First-principles data

r2SCAN+rVV10 gives a free-standing (111) film of 5 cation layers cut from monoclinic (P21/c) Hf0.5Zr0.5O2 (Hf and Zr in alternate planes, with 1 H2O taken up on each face per 49 Å² cell) (remark: not checked against measurements; sensitive to the arrangement of H) a deviation of the cation interplanar spacing d_1,2 from its bulk value (planes indexed from the higher-vacuum-level surface) of 0.3 %, a deviation of the cation interplanar spacing d_2,3 from its bulk value (planes indexed from the higher-vacuum-level surface) of 0.3 %, a deviation of the cation interplanar spacing d_3,4 from its bulk value (planes indexed from the higher-vacuum-level surface) of 0.3 % and a deviation of the cation interplanar spacing d_4,5 from its bulk value (planes indexed from the higher-vacuum-level surface) of 0.2 %.